DFT results

With TASK, we obtain for tetragonal Be₅H₂Se₄ (I-4, tetragonal) a computed TASK band gap indirectness (E_dir − Eg) of 0.41 eV.
Calculations on rhombohedral Ti₅Ge₂N₈ (R-3m, rhombohedral) with DFT (r2SCAN) yield a formation energy per atom of -1.3 eV per atom.
Calculations on orthorhombic In₄RhMg (Pmma, orthorhombic) with DFT (r2SCAN) yield a magnetic moment per atom of 0.0 μ_B/atom.
Calculations on orthorhombic Mo₃N₄ (Pnnm, orthorhombic) with DFT (r2SCAN) yield a D_calc of 7.52 g/cm^3, an energy above the convex hull of competing phases of 13 meV per atom, an E_coh per atom of 5.70 eV per atom and a DOS at EF of 0.03 per eV per atom.